Computed values

Crystal & Symmetry & Method & Computed minimum direct band gap [eV] & G$_{Hill}$ [GPa] & Aggregate Young's modulus Y (VRH) [GPa] & Elastic modulus C$_{11}$ [GPa] & Elastic modulus C$_{12}$ [GPa] & Elastic modulus C$_{13}$ [GPa] \\
\hline
LiCaBN2 & I-4m2 & HSE & 3.875 & 13.97 & 39.11 & 78.44 & 62.81 & 49.89 \\